{"formula": "Ca4ZnO5", "sg": "I4", "case": "+1.5% biaxial strain in the (001) plane, other dimensions held", "xc": "PBEsol", "ΔE vs. the undeformed cell [meV atom⁻¹]": 4.730, "mean biaxial stress (tension positive) [GPa]": 4.139}